TiNbSi (Ima2)
functional: HSE12
calculated band gap: 0.0 eV

Ga2AlAs3(100) slab (C2, monoclinic), thickness t = 6.0 Å
functional: LDA
calculated band gap: 0.2 eV

La3AuAg3(100) slab (Imm2, orthorhombic), thickness t = 7.4 Å
functional: r2SCAN
calculated band gap: 0.0 eV

Pb2SnSTe2(11-20) slab (P3m1, trigonal), thickness t = 8.8 Å
functional: HSE06
calculated band gap: 1.5 eV

Co2ZnGe (P4/mmm, tetragonal)
functional: HISS
calculated band gap: 0.0 eV

MgCd3STe3(11-20) slab (R3m, rhombohedral), thickness t = 11.2 Å
functional: HISS
calculated band gap: 2.6 eV

Sr2Au2Bi (P4/mbm, tetragonal)
functional: HSE06
calculated band gap: 0.0 eV

Ba5Ca (P4/mmm), (101) surface, 13.7 Å film
functional: r2SCAN+SOC
calculated band gap: 0.0 eV

Nb2Te3 (P21/m)
functional: r2SCAN+SOC
calculated band gap: 0.0 eV

VAu8(001) slab (I4/mmm, tetragonal), thickness t = 8.0 Å
functional: HSE06
remark: not the ground state
calculated band gap: 0.0 eV

Mg4ZnGa, (110) surface slab, about 12 Å thick, with aluminum in place of the outermost gallium
functional: PBEsol
calculated band gap: 0.0 eV

Nb3W2Mo2(10-11) slab (R-3m, rhombohedral), thickness t = 7.7 Å
functional: HISS
calculated band gap: 0.0 eV

CrBr2(001) slab (P42/mnm, tetragonal), thickness t = 5.6 Å
functional: HSE06
calculated band gap: 1.5 eV

CrFeSi(110) slab (F-43m, cubic), thickness t = 5.6 Å
functional: r2SCAN+SOC
remark: doubtful
calculated band gap: 0.0 eV

SrWO4, (010) film, about 12 Å thick (on the ordered crystal's own axes), with Se for the outermost O
functional: HSE06
calculated band gap: 2.1 eV

V2Ti2O7 (P-1), (010) surface, 10.0 Å film
functional: HSE06
calculated band gap: 2.2 eV